DFT results

With rev-vdW-DF2, we obtain for NH3* → NH2* + H* on Ru(10-15) at a DMPD precoverage of 1.2 nm⁻² (1.69 nm² cell, dmpd: 2,4-dimethylpentadienyl) (remark: this method missed its lab check on clean surfaces' barriers) a barrier height from the adsorbed reactant to the transition state of 0.89 eV and an Ea,rev (from separately adsorbed products) of 1.41 eV.